DFT results

| formula | symmetry | system | theory | remark | result |
|---|---|---|---|---|---|
| BI3* → BI2* + I* on Mo(110) precovered with 23.2 B/nm² | - | simulation cell of 1.12 nm² in the surface plane | optB88-vdW//rev-vdW-DF2 | the same calculation in rev-vdW-DF2 missed its lab check on clean surfaces' barriers | reverse activation barrier from the separately adsorbed products 0.70 eV; energy of the transition state relative to the gas-phase reactant -1.62 eV |
| breakup of free BH(NH3)⁻ (a cluster of weakly interacting fragments) into the BH⁻ anion and neutral NH3 | - | - | ωB97M-V//ωB97X-D3(BJ) | not checked against measurements; the ion is at best metastable; a dipole-bound anion wouldn't show in this basis | dissociation energy at 0 K 0.30 eV |
| the reaction Al(CH3)3Cl* + WCl5* → Al(CH3)2Cl* + W(CH3)Cl5* on W(110) | - | - | rev-vdW-DF2 | this method missed its lab check; a bond is so stretched that an adsorbate may be little more than its pieces; the path may not begin at the reactant's pose; only an estimate, as no saddle converged; the top lies below the separated reactants or products | activation barrier from the separately adsorbed reactants 1.89 eV |
| bilayer of WSSe (S-W-Se from the bottom) in AbA BaB stacking | - | stacking listed bottom to top, anions in uppercase | r2SCAN+rVV10 | not checked against measurements | electrostatic potential step (vacuum above minus below) 1368.5 mV; electron transfer from the lower layer to the upper 1.96 ×10¹² cm⁻² |
| aqueous conversion of [Sc(HO2)(H2O)5]²⁺ (distorted pentagonal bipyramidal, singlet, ligand bound by 1 O and 1 OH, protonated at coordinated O) to [Sc(HO2)(H2O)7]²⁺ (dodecahedral, singlet, ligand bound by 1 O, protonated at O) | - | balanced by liquid water; ligand, in any protonation state: peroxide | r2SCAN-D4/SMD//B3LYP-D4 with no outer waters | not checked against measurements | standard Gibbs energy change at 25 °C 39.1 kJ/mol |
| amorphous hydrogenated silicon carbonitride (a-SiCN:H) containing 39 at.% hydrogen (Si36N22C28H54 model) | - | reaction Si-CH3 + HBr → Si-Br + CH4 of one molecule with one Si-CH3 bond, single typical site: bond length 1.86 Å, Si under attack with 2 N and 2 C neighbors, departing C with 3 H and 1 Si neighbors and angles to the bond of 110°, 110° and 113° | transition-state theory on r2SCAN+rVV10 | not checked against measurements; the glass is a bond-switching model; the highest of 2 saddles; no tunnelling or back reaction | log10 of the prefactor in s⁻¹ (including the zero-point term, 900 °C) 12.6 |
| gaseous LaCl3 | - | name: lanthanum trichloride | B2GP-PLYP-D3(BJ)//ωB97X-D3(BJ) | - | vertical ionization energy 11.04 eV |
| Re single atom on a free-standing 1H-MoS2 monolayer with a single O-for-S substitution in the top S layer | - | at the site with the largest binding energy | r2SCAN+rVV10 | - | height above the sheet's mid-plane -1.51 Å; Bader charge of Re 0.71 e; Hirshfeld moment of Re 0.29 μB; net spin moment 1 μB; shortest Re-S distance 2.23 Å; shortest Re-Mo distance 2.24 Å |
| sapphire (Al2O3) | - | (Ge(Al) + H(i)) complex, C3 geometry, q = -2 | RPBE at r2SCAN's lattice | - | bond length H-Ge (at the defect) 1.557 Å |
| amorphous InGaZnO4 of low density (5.24 g/cm³) | - | O atom (bonded to 2 In and 1 Zn; 3.93 Å from the defect) at an O vacancy holding one H (charge +1; as H on metal; the missing O was bonded to 1 In, 2 Ga and 1 Zn; nearest metals Ga at 2.0 Å, Ga at 2.0 Å, Zn at 2.1 Å, In at 2.4 Å and Zn at 3.7 Å) | r2SCAN meta-GGA | not checked against measurements; a learned potential made the glass; the structure isn't a minimum in HSE06; without the cell's charged background, about 0.2 eV higher per unit of positive charge; with the core hole its sign may differ | initial-state O 1s binding-energy shift (relative to its element's mean in the defect-free film) -0.01 eV; initial-state O 1s binding-energy shift (relative to the same atom without the defect) 0.17 eV |
| Si2N2O | Cmc21 | (O(N) + V(N)) complex, defect charge of 0 | r2SCAN meta-GGA | such values missed their lab check | initial-state O 1s binding-energy shift from the perfect crystal (one atom 1.5 Å from the defect's centre) 0.44 eV; initial-state O 1s binding-energy shift from the perfect crystal (one atom 2.2 Å from the defect's centre) 0.14 eV; initial-state N 1s binding-energy shift from the perfect crystal (one atom 2.3 Å from the defect's centre) 0.15 eV; initial-state N 1s binding-energy shift from the perfect crystal (one atom 2.4 Å from the defect's centre) -0.07 eV; initial-state O 1s binding-energy shift from the perfect crystal (one atom 2.7 Å from the defect's centre) 0.07 eV; initial-state O 1s binding-energy shift from the perfect crystal (one atom 3.4 Å from the defect's centre) 0.06 eV |
| interstitial hydrogen just below the copper (111) surface | - | adsorbate density 15.8 H nm⁻² (8/cell), lowest-energy position of the weakest-bound atom for depths from 2.15 to 4.3 Å, remaining adsorbates on the surface | rev-vdW-DF2 | - | vibrational frequency of H in the fixed host (lowest of three modes) 663 cm⁻¹; vibrational frequency of H in the fixed host (middle of three modes) 701 cm⁻¹; vibrational frequency of H in the fixed host (highest of three modes) 726 cm⁻¹ |
| reaction Cu(dmap)2* → Cu(CH3N(CH3)CH2C(CH3)O)(dmap)* + H* on Al-terminated θ-CuAl2(001) precovered with 21.9 Cu per nm² | - | 1.83 nm² cell, dmap: 1-dimethylamino-2-propoxide | harmonic transition-state theory on r2SCAN+rVV10//rev-vdW-DF2 | the same calculation in rev-vdW-DF2 missed its lab check on clean surfaces' barriers; the surface itself rearranges; a bond is so stretched that an adsorbate may be little more than its pieces; the layer has a lower arrangement that the search missed; the barrier may be far too high, as the path may not begin at the reactant's lowest pose; the layer rearranges into a lower form than its reference; the layer is metastable; may be too fast, as any rise to the separated fragments isn't counted | log10 of the forward rate constant in s⁻¹ (200 °C) 0.7; log10 of the forward rate constant in s⁻¹ (300 °C) 3.0; log10 of the forward rate constant in s⁻¹ (400 °C) 4.6 |
| *Al(CH3CH(CH2)CH3)3Cl → *Al(CH3CH(CH2)CH3)3 + *Cl on IrAl(110) (Al/Ir termination) | - | - | harmonic transition-state theory on optB88-vdW//rev-vdW-DF2 | the same calculation in rev-vdW-DF2 missed its lab check on barriers; the barrier may be far too high, as the path may not begin at the reactant's lowest pose; only an estimate, as no saddle converged | log10 of the backward rate constant in s⁻¹ (300 °C, per site at unit coverages) 4.1 |
| polar orthorhombic HfO2 | Pca21 | (C(O) + V(O)) complex, ground-state structure at each charge state q | r2SCAN meta-GGA | not checked against measurements | relaxation volume (charge -4, Fermi level at the valence band top) 11.7 Å³; relaxation volume (charge -4, Fermi level at the conduction band bottom) 4.6 Å³; slope of the formation energy with tensile biaxial strain in the (001) plane (charge -4, Fermi level at the valence band top) -134 meV/%; slope of the formation energy with tensile strain under uniaxial stress along [100] (charge -4, Fermi level at the valence band top) 90 meV/% |
| unsupported (110) slab of rutile TiO2 (space group P42/mnm) containing 4 cation layers | - | 2×1 cell, with 2 × (O replaced by 2 F) on each face per 38 Å² cell | r2SCAN+rVV10 | not checked against measurements | change from the bulk in the spacing between cation layers 1 and 2 (counted from the surface, mean of both faces) 2.3 %; change from the bulk in the spacing between cation layers 2 and 3 (counted from the surface, mean of both faces) -0.3 % |
| wurtzite AlN co-doped with Ca (33.3% of cation sites) and V (16.7% of cation sites) | - | fully relaxed, single Al24Ca16V8N48 SQS | DFT (PBEsol) | - | longitudinal sound speed along c at open circuit 7.48 km/s |
| the reaction CCN* → CN* + C* on Al/Sc-terminated Al3Sc(111) | - | - | harmonic transition-state theory on r2SCAN+rVV10//rev-vdW-DF2 | the same calculation in rev-vdW-DF2 missed its lab check on barriers | log10 of the forward rate constant in s⁻¹ (200 °C) -3.7; log10 of the forward rate constant in s⁻¹ (300 °C) -0.8; log10 of the forward rate constant in s⁻¹ (400 °C) 1.3 |
| H-terminated Si(001)-(2×1) apart from the reaction site, with one C atom in the nearest equivalent top-layer site not bonded to the reaction site | - | reaction Cl* + H* → HCl(g) (recombinative desorption) at the two atoms of one dimer (Si-Cl and Si-H), 2.36 nm² slab cell | HSE06-D3(BJ)//r2SCAN+rVV10 with a CCSD(T) cluster correction | not checked against measurements | reaction energy (to the separated products) 2.93 eV; reaction energy (to the adsorbed products, before desorption) 2.76 eV; desorption energy of the gaseous product 0.18 eV |
| nitrogen incorporated in place of oxygen in an amorphous Ga-Zn-O network (Ga-to-Zn ratio of 1 to 5) | - | oxygen position formerly bound to four zinc atoms at 1.89, 1.94, 1.96 and 2.19 Å, Fermi level at the bottom of the conduction band, relative to half a molecule each of N2 and O2 | HSE06 hybrid DFT | a learned potential made the glass; not checked against measurements, and a related check on crystals missed; a single hole may be bound too weakly; one site in one model | formation energy (charge 0) 4.45 eV |
| ScAl7N8 | Cm | As(Al) defect, ordered alloy, Wyckoff position 2a, neighbors: 4 N, mean distance 1.91 Å, optimal growth conditions for incorporation on this site, element-referenced chemical potentials As: 0 eV, Al: -2.23 eV | r2SCAN with HSE06 band edges | the host itself is unstable; the chemical potentials are unsure; not checked against measurements | formation energy with Fermi level at valence band top (charge +2) -2.26 eV; formation energy with Fermi level at valence band top (charge +1) 0.91 eV; formation energy with Fermi level at valence band top (charge 0) 3.69 eV; formation energy with Fermi level at valence band top (charge -1) 8.02 eV; formation energy with Fermi level at valence band top (charge -2) 12.21 eV; formation energy with Fermi level in mid gap 3.09 eV |
| reaction SiF3N(CH3)2* → N(CH3)2* + SiF3* on Si-terminated MnP-type RhSi(011) (axes b < a < c) | - | - | RPBE//rev-vdW-DF2 | the reactant is unbound in this method, so this means little | activation barrier from the adsorbed reactant 0.41 eV |
| interstitial B at the Σ3 (111)[1-10] symmetric tilt grain boundary in CsCl-type RuAl | - | one solute atom per 0.62 nm² | DFT (PBEsol) | not checked against measurements; the fracture surfaces are metastable | Rice-Wang change in the work of separation per solute atom (negative if embrittling) (solute at its most stable site on either fracture surface) -1.57 eV |
| Si0.5Ge0.5(100)-(2×1) slab whose dimer atoms each carry one H | - | reaction Si-H* + TiCl4 → Si-TiCl3* + HCl (ligand exchange on a hydrogen-ended surface), 1.22 nm² slab cell | HSE06-D3(BJ)//r2SCAN+rVV10 | not checked against measurements; one random arrangement of the alloy | adsorption energy before reaction (negative if bound) -0.61 eV; reaction energy (from the separated reactants to the separated products) 0.72 eV; reaction energy (from the separated reactants to the adsorbed products, before desorption) 0.52 eV; desorption energy of the gaseous product 0.19 eV |